Within hybrid DFT (HSE06), a neutral Hf antisite on the Ti site (next to 1 Hf, 6 In and 5 Ti) in Hf2Ti4In3 [No. 12] (27-atom supercell, elemental reference states) (remark: doubtful: it includes the strain energy of another functional's geometry) is found to have an E_f of -0.1 eV. Within DFT (r2SCAN), a neutral Pd antisite on the La site (next to 12 Si) in La2PdSi3 [No. 191] (24-atom supercell, elemental reference states) is found to have an E_f of 3.6 eV. Within DFT (r2SCAN), a neutral Cu-on-Nb antisite in NbCuAl [I4mm] (27-atom cell, from the pure elements) is found to have an E_f of 1.3 eV. A neutral vacant Se site (next to 3 Cd and 1 Mg) in Mg3Cd4S4Se3 [No. 1] (28-atom supercell, elemental reference states) was studied in DFT (PBEsol), where its E_f equals 2.8 eV. A neutral Ir antisite on the Ni site (next to 2 Ir, 6 Ni and 4 Rh) in IrRh2Ni5 [No. 139] (32-atom supercell, elemental reference states) was studied in DFT (r2SCAN), where its E_f equals 0.0 eV. Within hybrid DFT (HSE06), a neutral N vacancy (next to 2 Ti and 4 W) in Ti2TaW3N6 [Pmm2] (24-atom cell, from the pure elements) (remark: doubtful: it includes the strain energy of another functional's geometry) is found to have an E_f of 3.3 eV. A neutral Zn vacancy (site 2 of 3) in Ca2MgZn4Al3 [P-4m2] (30-atom cell, from the pure elements) was studied in DFT (PBEsol) (remark: doubtful), where its E_f equals 0.9 eV. A neutral Cu antisite on the Ag site (site 4 of 4) in Ag8Cu [No. 164] (supercell of 36 atoms, under silver-rich conditions) was studied in hybrid DFT (HSE06) (remark: doubtful: it includes the strain energy of another functional's geometry), where its E_f equals -0.1 eV. A neutral vacant Pd site in Pd2AuBi4 [No. 166] (28-atom supercell, elemental reference states) was studied in optPBE-vdW (remark: doubtful: it includes the strain energy of another functional's geometry), where its E_f equals 0.7 eV. Within DFT (r2SCAN), a neutral native Te interstitial in La8PtAs3Te4 [No. 166] (32-atom supercell, elemental reference states) is found to have an E_f of -1.3 eV. A neutral In interstitial in In5Ga3As8 [Pm] (32-atom cell, from the pure elements) was studied in MACE-MPA-0 (machine-learned potential), where its E_f equals 2.5 eV. A neutral vacant Al site (9-fold site) in Y3Ru2Al9 [No. 71] (42-atom supercell, elemental reference states) was studied in hybrid DFT (HSE06) (remark: doubtful: it includes the strain energy of another functional's geometry), where its E_f equals 2.3 eV. Within r2SCAN+SOC, a neutral Pd-on-In antisite in PdAu4In2 [Cmmm] (28-atom cell, from the pure elements) (remark: doubtful: it includes the strain energy of another functional's geometry) is found to have an E_f of 0.7 eV. A neutral vacant Ba site in Ba2Au3Sn4Bi [No. 115] (30-atom supercell, elemental reference states) was studied in PET-OMAD-S (machine-learned potential), where its E_f equals 1.9 eV. Within DFT (PBEsol), a neutral Si antisite on the In site in Ca3CuIn3Si2 [No. 157] (27-atom supercell, elemental reference states) is found to have an E_f of 0.4 eV. A neutral V-on-Ti antisite (site 3 of 3) in HfTi3VN5 [Cm] (30-atom cell, from the pure elements) was studied in r2SCAN-L (remark: doubtful: it includes the strain energy of another functional's geometry), where its E_f equals 1.4 eV.